With PBEsol ΔSCF on r²SCAN+rVV10 geometries, we obtain for a surface Hf atom (bonded to 6 O, and to O of the adsorbate; 2.0 Å below the adsorbate-free surface's top heavy atom) beside reacted SiMe3(OMe) (split into C3H9Si (on O) and CH3O (on Hf)) on hydroxylated (-111) surface of monoclinic HfO₂ with 2.3 terminal and 2.3 bridging OH groups per nm² (coverage 0.76 per nm²) (remark: its lab check passed, but had no case like this; other products may be lower; less sure for a transition metal in a compound) a core-level Hf 4f7/2 binding-energy shift (relative to the substrate's own line) of -0.16 eV.